Calculated properties

Task: estimate the PBE0 result for inverse spinel copper ferrite (No. 74) (remark: of the electrons alone, at long wavelengths).
Answer: refractive index (RI) 2.32 and birefringence magnitude 0.156

Q: What does QSGW give for CsTa3O6(SeO3)2 (P-3m1) (on the r2SCAN structure)?
A: The theoretical direct band gap is 6.02 eV.